Calculated properties

compound & system & theory & remark & energy of the adsorbed products relative to the separated reactants [eV] \\
\hline
amorphous MoO3 with 4.1 OH per nm² (a model of molybdenum's native oxide), carrying the product of Ru(chd)(CO)3 → Ru(chd)(CO)2* + CO & reaction Ru(chd)(CO)2* + H2 → RuH(CO)2(chd·H)*, 1.46 nm² cell & optB88-vdW//r2SCAN+rVV10 & not checked against measurements; one patch of a glass that a learned potential made; the precursor's own reaction is doubtful & -0.36 \\
OH-terminated amorphous HfO2 (6.7 OH nm⁻²) & reaction [C5H7O2]* + HfCpCl3 → Cl* + [C5H7O2]Hf(C5H5)Cl2* (HfCpCl3 = trichloro(cyclopentadienyl)hafnium) at a full inhibitor layer of acetylacetone (enol) (bound by Hacac + OH* → C5H7O2* + H2O; 3.3 per nm²), 1.19 nm² cell & optB88-vdW//r2SCAN+rVV10 & not checked against measurements; in the adsorbed product the ligand only bridges to the surface; one patch of a glass that a learned potential made & -0.36 \\